We ran rSCAN on CN3Ta2W2 (Fmm2, orthorhombic) (remark: doubtful: it includes the strain energy of another functional's geometry) and found that its ΔE_mix vs. Pmm2 TaWN2 and Pmm2 TaWC2 is -160.4 meV atom⁻¹.